DFT results

According to r2SCAN+rVV10, Ti2Ta3C3Br (space group P-3m1) has a mean atomic volume of 13.7 A^3/atom.

At the r2SCAN+rVV10 level, BaAl2S4 (barium thioaluminate) (space group Ama2, orthorhombic) shows a mean atomic volume of 25.2 A^3/atom.

According to r2SCAN+rVV10, K6Po2Te (space group P4/nmm, tetragonal) has a mean atomic volume of 46.5 A^3/atom.

According to r²SCAN, Al2SiCN2 (space group P3m1, trigonal) has a mean atomic volume of 10.4 A^3/atom.

According to PBE, LaScB2O6 (space group R-3c, rhombohedral) has a mean atomic volume of 12.1 A^3/atom.

According to PBE, W6AlGe (space group Pm-3) has a mean atomic volume of 15.6 A^3/atom.

At the r2SCAN+rVV10 level, BeEuF4 (space group I4_1/a, tetragonal) shows a mean atomic volume of 12.1 A^3/atom.

According to HSE06, MnFeScO4 (space group Imma) has a mean atomic volume of 11.5 A^3/atom.

At the PBE level, Li2LaCuAs2 (space group C2/m) shows a mean atomic volume of 19.0 A^3/atom.

According to r²SCAN, CsKPd2F6 (space group Fm-3m) has a mean atomic volume of 16.1 A^3/atom.

According to r²SCAN, ScCuBaTe3 (space group Cmcm, orthorhombic) has a mean atomic volume of 29.6 A^3/atom.

According to r²SCAN, LiV4O8 (space group I-4m2) has a mean atomic volume of 10.8 A^3/atom.